Computed values

barium dysprosium plutonium oxide (Ba3DyPu2O9) [P-3m1, No. 164] / HSE06 (remark: 4f levels left out) / calculated E_gap: 1.14 eV
Fe3RhAs4 [Pm] / r2SCAN / mean Fe Bader volume: 10.8 Å³ / mean Rh Bader volume: 15.4 Å³ / mean As Bader volume: 17.4 Å³
Bi25O35(AsO4) [P1] / r2SCAN / As–O nearest-neighbor distance: 1.70 Å / Bi–O nearest-neighbor distance: 2.08 Å
Ag-Au-Al compound AgAu2Al2 [P4/mbm, No. 127] / r2SCAN / small-sphere absorption in water over the 400–700 nm range: 11 μm²/μm³ / small-sphere absorption in water over the 700–1350 nm range: 2.4 μm²/μm³